{"formula": "CeRhSn", "sg": "P-62m", "xc": "DFT-r2SCAN", "average partial charge on cerium by Bader partitioning [e]": 1.40, "average partial charge on rhodium by Bader partitioning [e]": -1.22, "average partial charge on tin by Bader partitioning [e]": -0.18}
{"formula": "Nb2VCo9", "sg": "P4/mmm", "xc": "DFT-r2SCAN", "shear modulus μ [GPa]": 109, "elastic modulus [GPa]": 282, "Poisson's coefficient ν": 0.30, "D_calc [g cm⁻³]": 9.19, "bulk modulus [GPa]": 229, "universal anisotropy factor AU": 1.5}
{"formula": "Sr3CuGa3", "sg": "C2/m", "xc": "DFT-r2SCAN", "average partial charge on strontium by Bader partitioning [e]": 1.29, "average partial charge on copper by Bader partitioning [e]": -0.75, "average partial charge on gallium by Bader partitioning [e]": -1.04}
{"formula": "ZrSb", "sg": "P6_3/mmc", "case": "121Sb Mössbauer spectroscopy", "xc": "r²SCAN+rVV10", "average isomer shift relative to InSb [mm/s]": 1.63}
{"formula": "Ba2PrUO6", "sg": "I4/m", "xc": "r²SCAN+U", "net magnetic moment excluding 4f moments [μB per formula unit]": 0.00}
{"formula": "HgMoO4", "sg": "C2/c", "xc": "DFT-r2SCAN", "me* (16° from [100]) [m_0]": 0.38, "me*[010] [m_0]": 1.9, "effective electron mass at 16° to the ab-plane normal [m_0]": 2.7}
{"formula": "CaLaPd4Ge2", "sg": "P-6m2", "xc": "DFT-r2SCAN", "ħω_p [eV]": 5.48, "Fermi velocity vF (rms) [×10⁵ m/s]": 6.61, "product of resistivity and mean free path [×10⁻¹⁶ Ω m²]": 11.8, "min. plasma freq. [eV]": 2.35, "maximum plasma frequency [eV]": 6.51, "ρλ product along the best axis [×10⁻¹⁶ Ω m²]": 8.65}
{"formula": "ordered Sr0.75Ca0.25Ir2", "sg": "R3m", "xc": "DFT-r2SCAN", "saturation magnetisation μ_0M_s [T]": 0.096, "electron spin polarisation at εF [%]": 5}